First-principles data

compound	symmetry	functional	remark	Pd3Bi2Se2–Pd3Sb2Se2 mixing energy (C2/m endmembers as reference) [meV per atom]
Pd3BiSbSe2	C2/m	r2SCAN	doubtful: it includes the strain energy of another functional's geometry	-17.56